HSE06 hybrid DFT run on wurtzite GaN in P63mc, P on N's site next to interstitial H, charge 0, spin 1/2, about Cs symmetry, nucleus: Ga with 4 N at 1.95 to 1.97 Å and 1 H at 2.22 Å, 2.22 Å from the atom with the most spin, mean of 2 alike (remark: this charge is never the stable one; the isotropic part lacks core polarization) finished: isotropic hf interaction constant a of ⁶⁹Ga = -43.2 MHz, axial hyperfine coupling constant b of ⁶⁹Ga (with A∥ = a + 2b) = 5.28 MHz
r2SCAN on HSE06 geometries run on monoclinic Ga2O3, Ga-site Co, charge +1, spin 1/2, on the Ga site with 6 O at a mean 2.00 Å, about Cs symmetry, nucleus: Ga with 6 O at 1.92 to 2.13 Å, 3.09 Å from the atom with the most spin, mean of 2 alike (remark: the isotropic part lacks core polarization; in a test radical the isotropic part was over 25% off the all-electron value) finished: isotropic hf interaction constant a of ⁶⁹Ga = 5.18 MHz, axial hyperfine coupling constant b of ⁶⁹Ga (with A∥ = a + 2b) = 0.94 MHz